DFT results

Task: estimate the harmonic transition-state theory on RPBE//rev-vdW-DF2 result for the surface reaction CH2OH_ads → CHOH_ads + H_ads on single-crystal Rh(211).
Answer: log10 of the forward rate constant in s⁻¹ (200 °C) 12.2, log10 of the forward rate constant in s⁻¹ (300 °C) 12.4, log10 of the forward rate constant in s⁻¹ (400 °C) 12.5 and log10 of the backward rate constant in s⁻¹ (300 °C, per site at unit coverages) 7.6